DFT results

We ran AMSET without the carriers' screening of phonons (r²SCAN's bands fitted to HSE06's, with spin-orbit coupling) on GeSiTe$_{3}$ (C2) (temperature: 600, bands: hse06, carriers: electrons, doping: 19) and found that its mobility of electrons at 600 K by AMSET is 22 cm²/(V s), its mobility of electrons at 600 K by AMSET along the second-best axis is 19 cm²/(V s), its share of polar phonons in the pure crystal's scattering of electrons at 600 K is 81 %, its rate at which polar phonons scatter electrons in the pure crystal at 600 K is 76.3 per ps, its mobility with 10¹⁹ electrons per cm³ at 600 K by AMSET is 17 cm²/(V s) and its conductivity with 10¹⁹ electrons per cm³ at 600 K by AMSET is 27 S/cm.